Simulation summary

compound, system, functional, remark, result
GaAs (F-43m) with a substitutional tin concentration of 1.4×10²¹ cm⁻³ (6.25% of the arsenic sublattice), "periodically repeated neutral dopants, lattice constants fixed at the undoped r2SCAN values, no SOC", r2SCAN, the same calculation in HSE06 missed its lab check, "calculated Eg(doped) − Eg(undoped), taken between host-like band edges -0.172 eV"
surface reaction CHCCHCHCC* → CCHCHCC* + CH* over Al-terminated D0_23-ZrAl3(110), -, harmonic transition-state theory on optB88-vdW//rev-vdW-DF2, the same calculation in rev-vdW-DF2 missed its lab check on barriers, "log10 of the forward rate coefficient in s⁻¹ at 200 °C 2.9; log10 of the forward rate coefficient in s⁻¹ at 300 °C 4.7; log10 of the forward rate coefficient in s⁻¹ at 400 °C 6.0; log₁₀(k_−1/s⁻¹), reverse step, per site with θ = 1 for each reacting adsorbate, T = 300 °C 3.3"
monoclinic zirconium oxide, "substitutional magnesium on the zirconium site (MgZr), μ_tot(q = +1) = 1 μB, μ_tot(q = 0) = 0 μB", DD-r2SCAN, "the same atoms are lower as another defect; the host also self-traps holes; from an extrapolated curve; such barriers missed their lab check, and real ones can be far lower", "Eb,p (classical, CC diagram, q = 0 before capture) 0.00 eV; Marcus barrier height for hole trapping at the defect with charge 0 0.01 eV"
amorphous InGaZnO4 with a low mass density of 5.53 g cm⁻³, "O atom (bonded to 1 In, 1 Ga and 2 Zn; 3.72 Å from the defect) at an O vacancy holding one H (charge -1; as H on metal; the missing O was bonded to 1 Ga and 2 Zn; nearest metals Zn at 1.2 Å, Zn at 1.8 Å, Ga at 1.9 Å, Zn at 3.3 Å and Ga at 3.8 Å)", r2SCAN, "such values missed their lab check; a learned potential made the glass; it may ionize in a larger cell; metals trap two of the electrons, and in HSE06 such forms are almost never as stable as charge +1", NQCC C_Q for ¹⁷O -3.05 MHz; quadrupolar asymmetry parameter ηQ 0.61
near-interface O dangling-bond defect (O bonded to two Hf) with additional H in a-HfO2/monolayer WS2, "a-HfO2 side of interface 2, d = 1.4 Å", HSE06+D3(BJ), one site in one model; a lower structure may be missing; not checked against measurements, binding energy (positive if bound) relative to interstitial H 5.6 Å into the amorphous HfO2 (Fermi level at the VBM of monolayer WS2) 0.84 eV; binding energy (positive if bound) relative to interstitial H 5.6 Å into the amorphous HfO2 (Fermi level at mid-gap of monolayer WS2) 0.84 eV; binding energy (positive if bound) relative to interstitial H 5.6 Å into the amorphous HfO2 (Fermi level at the CBM of monolayer WS2) 0.84 eV
BP (F-43m) with a substitutional carbon concentration of 1.3×10²¹ cm⁻³ (3.12% of the phosphorus sublattice), "periodically repeated neutral dopants, lattice constants fixed at the undoped r2SCAN values", r2SCAN, the same calculation in HSE06 missed its lab check, rigid-band optical mass change on switching on spin-orbit coupling (undoped host at the same hole concentration) 1 %
ClF3 adsorbed on bare hexagonal La2O3(0001), "coverage 0.83 per nm², intact", r2SCAN+rVV10, "at best metastable, as a reacted form is lower in r2SCAN+rVV10", net QTAIM charge of the adsorbate -0.53 e; VL shift upon adsorption 1.27 eV
a Si dangling bond (backed by three C) near the interface of nitrided SiO2 on the polar faces of 4H-SiC, "0.7 Å into the 4H-SiC from interface 1, the Si face, (0001), of 4H-SiC against nitrided SiO2, total charge 0, reaction: Si-H → H in one of that atom's back bonds", r2SCAN + transition-state theory with a kT/h prefactor, one path at one site in one model; the same calculation in HSE06 missed its lab check, log10 of the forward rate constant (s⁻¹) from the ZPE-corrected barrier at 125 °C -28.5; log10 of the forward rate constant (s⁻¹) from the ZPE-corrected barrier at 400 °C -11.4